Simulation summary

r2SCAN+U gives BaFe(AsO4)2 (C2/m) an E_form of -1.80 eV per atom.
r2SCAN gives Sr2AgF7 (C2) an E_form of -3.01 eV per atom.
r2SCAN predicts that Mn2Al2O7 (P-1) has an E_form of -2.58 eV per atom.
r2SCAN+rVV10 predicts that FeCoRhSbAs4 (Cc) has an E_form of -0.30 eV per atom.